| compound | symmetry | system | theory | remark | result |
|---|---|---|---|---|---|
| amorphous In-Ga-Zn oxide (In:Ga:Zn = 1:1:2) | - | In atom (bonded to 6 O; 3.15 Å from the defect) at an O vacancy holding two H (charge 0; as two H on metals; the missing O was bonded to 1 Ga and 2 Zn; nearest metals Ga at 1.9 Å, Zn at 1.9 Å, Zn at 2.1 Å, Zn at 3.1 Å and Ga at 3.3 Å) | r2SCAN meta-GGA | not checked against measurements; a learned potential made the glass; with the core hole its sign may differ | initial-state In 1s core-level binding energy shift relative to the In average in the defect-free film -0.19 eV; In 1s binding energy shift in the initial-state approximation, relative to the same atom without the defect 0.01 eV |
| decomposition of surface-bound SiH2I2 to surface-bound SiH2I and I on Si-terminated CoSi2(111) bearing an I precoverage of 6.3 per nm² | - | periodic surface cell of 1.12 square nanometres | rev-vdW-DF2 | the layer has a lower arrangement that the search missed; a lower path may have been missed | stretched Si-I bond length in the TS geometry (bond breaking) 2.74 Å; magnitude of the imaginary vibrational wavenumber at the saddle point, slab kept rigid 165 cm⁻¹; net adsorbate charge at the transition state from Bader analysis -0.23 e; E_ZPE(TS) − E_ZPE(IS) -0.03 eV |
| interstitial C near the interface of SiO2 on the polar faces of 4H-SiC (model 3) | - | 0.6 Å into the amorphous SiO2 from interface 2, the C face, (000-1), of 4H-SiC against SiO2, bonded to 1 C + 1 O at charge +2, bonded to 1 C + 1 H + 1 O + 1 Si at charge -2 | TASK | one site in one model; a metastable level in HSE06; includes a wider rearrangement of the stack; the defect moves or rebonds away from this site; the same calculation in HSE06 missed its lab check | (-1/-2) charge transition level above the VBM of 4H-SiC 2.93 eV |
| alpha-Al2O3 | No. 167 | La dopant on an Al site next to a Zr dopant on an Al site, charge 0, spin 1/2, about C3 symmetry, nucleus: O with 2 Al at 1.83 Å, 1 Zr at 2.13 Å and 1 La at 2.48 Å, 2.13 Å from the atom with the most spin, mean of 3 alike | DD-PBE0 on HSE06 geometries | - | ¹⁷O isotropic hyperfine coupling constant -1.08 MHz; anisotropic ¹⁷O hyperfine coupling constant b (A∥ = a + 2b) -3.59 MHz; ¹⁷O C_Q -3.64 MHz; local spin population from Voronoi analysis 0.044 electrons |
| N-for-O substitution in amorphous In-Zn oxide with 1 In to every 2 Zn | - | O site, defect-free cell: d(O–Zn) = 1.94, 2.32 Å, d(O–In) = 2.17, 2.17 Å | r2SCAN meta-GGA | a learned potential made the glass; not checked against measurements, and a related check on crystals missed; the RPA puts such levels lower in energy; one site in one model; includes a lasting rearrangement of the glass | (+1/−1) level's depth below the conduction band minimum 0.48 eV |
| amorphous gallium-zinc oxide (1:2 Ga:Zn) | - | Ga atom (with a share of the trapped electrons; neighbours O at 1.83, 1.91 and 1.91 Å; nearest metal Ga at 2.52 Å; 1.5 Å from the defect) at an O vacancy with one H 2.8 Å away (charge -1; as H on metal; the missing O was bonded to 3 Ga; the metals nearest to the vacant site are Ga at 1.5 Å, Ga at 1.6 Å, Ga at 2.5 Å, Zn at 3.3 Å and Zn at 3.7 Å) | LAK ΔSCF on r2SCAN geometries | not checked against measurements; a learned potential made the glass; metals trap two of the electrons, and in HSE06 such forms are almost never as stable as charge +1; without the cell's charged background, about 0.2 eV higher per unit of positive charge | Ga 2p XPS binding energy shift vs. the mean over Ga atoms in the defect-free film -0.40 eV |
| Si | - | B substitutional next to a Ni interstitial defect, charge 0, spin 1/2, about Cs symmetry, nucleus: B with 4 Si at 2.07 to 2.17 Å and 1 Ni at 2.10 Å, part of the defect, 2.1 Å from the atom with the most spin | HSE06 hybrid DFT | the sign means little, as η is near 1 | C_Q(¹¹B) -0.57 MHz; EFG asymmetry parameter η 0.96 |
| isolated Ag atom adsorbed at the B-type ledge of Re(0001) (triangular microfacet geometry) | - | - | DFT (PBEsol) | the same calculation in r2SCAN+rVV10 missed its lab check on barriers | E_d on the upper terrace (hop mechanism) 0.102 eV; E_a for hopping along the step foot 0.409 eV; step-descent barrier by hopping, from the upper step edge 0.322 eV; saddle-point energy for hopping down the step relative to the terrace-diffusion saddle point 0.268 eV |
| H3PO4-induced Hf–O bond scission in Hf(OSiH3)2(OH)-OSiH3 (a cluster representing hafnium silicate) in water | - | extra explicit waters: 3, etchant: 1 M, path: new group binds to the metal first | r2SCAN-D4/SMD//B3LYP-D4 | this method missed its lab check; the change with temperature is unreliable; the metal has fewer neighbors than in many solids, so may react far more easily than its film; the metal may hold too few waters; ωB97M-V's barriers on metals are below measured ones; forms with a further bridge, which can be much lower, were left out | log10 of the Eyring rate constant per bond (s⁻¹) at 80 °C and 1 M etchant 4.4; log10 of the Eyring rate constant per bond (s⁻¹) at 160 °C and 1 M etchant 5.9 |
| otherwise clean AlN(10-10) surface | - | reaction GaCl3(g) + NH2* → NH(GaCl2)* + HCl(g) (exchange with a surface group; the two bonds swap partners) at a surface Al atom, N-H at a neighbouring site, 1.23 nm² periodic surface cell | ωB97M-V//r2SCAN+rVV10 | not checked against measurements; the products lie above the transition state; the reference surface relaxed to a lower form; the saddle covers only part of the step; the surface rearranged as it relaxed | surface reaction barrier from the adsorbed reactant, E_act 2.56 eV; energy of the transition state above the separated reactants -1.34 eV; effective energy barrier including the desorption step (largest climb from any state to any later state) 3.07 eV |
| hydroxylated wurtzite ZnO(0001) with a bridging OH density of 5.6 × 10¹⁴ cm⁻² | - | C atom (in C3H7O; bonded to H, O and 2 C) of reacted iPrOH (split into C3H7O (on Zn) and H (on O)), areal coverage of 0.92 per square nanometer | PBEsol ΔSCF on r2SCAN+rVV10 geometries | the slab has an unscreened polarization field; the slab's own field lowers the top's lines by roughly 0.2 eV against the substrate's; other products may be lower | C 1s binding energy (referenced to the vacuum level of the adsorbate-free surface, calibrated to one measured line) 289.63 eV |
| Zr-doped GaN (P63mc, 6.25% of Ga sites substituted, 2.7×10²¹ cm⁻³) | - | periodically doped with neutral impurities, r2SCAN cell parameters from before doping, excluding SOC | r2SCAN meta-GGA | not checked against measurements; dopant states pin the Fermi level, so the carrier count is an estimate | electron–dopant scattering potential (rms matrix element × cell volume) for states 0.61 Å⁻¹ apart and 1.21 eV from the band edge 26 eV Å³ |
| Co | No. 225 | H_i-O_i defect pair, 108-atom host supercell | r2SCAN meta-GGA | - | pair separation r(H–O) for the most stable structure identified 2.52 Å |
| HfZrO4 | Pc | C on O's site next to La on Hf's site, polar orthorhombic phase, Hf and Zr in alternate (001) planes, charge +1, on the O site with 2 Hf at 2.12 to 2.24 Å and 2 Zr at 2.15 to 2.26 Å, atom: Zr with 6 O at 2.04 to 2.22 Å and 1 C at 2.36 Å, 2.4 Å from the defect | HSE06 ΔSCF on r2SCAN geometries | such values missed their lab check, which had only other elements | binding-energy shift of the Zr 3d photoemission peak from its position in the defect-free material -0.50 eV |
| adsorbed Si3H8 → adsorbed SiH3SiHSiH3 + adsorbed H on Ni/Si-terminated NiSi(111) bearing 1.9 acac ligands per nm² | - | 1.54 nm² cell, acac: acetylacetonate | rev-vdW-DF2 | this method missed its lab check on clean surfaces' barriers; any barrier to entering the layer is left out | transition-state energy referenced to the vapour-phase reactant -0.51 eV |
| reaction H2* → 2 H* on Ni-terminated δ-Ni2Si(100) (axes b < a < c) precovered with 5.7 SiCl per nm² | - | periodic surface cell of 1.05 square nanometres | RPBE//rev-vdW-DF2 | not checked against measurements | ΔE of reaction with adsorbates at infinite separation -0.07 eV |